{"compound": "zinc-blende ZnS", "system": "P dopant on a S site (PS), charge state +3, C1 symmetry", "method": "RPBE at r2SCAN's lattice", "remark": "the defect has a further local mode, which wasn't calculated; the cell may be too small", "mean distance from P to 2 S neighbours (for the defect's P, 64-site cell, one k-point) [Å]": 2.194}
{"compound": "interstitial H in amorphous Ga-Sn-Zn oxide (Ga:Sn:Zn = 1:2:4)", "method": "DD-PBE0", "remark": "a learned potential made the glass; not checked against measurements", "standard deviation over sites of the transition level (+1/-1) [eV]": 0.25, "standard deviation over sites of the transition level (+1/-1, after any downhill hop at each charge) [eV]": 0.25, "standard deviation over sites of the transition level (+1/-1, counting only the hydride at -1) [eV]": 0.18}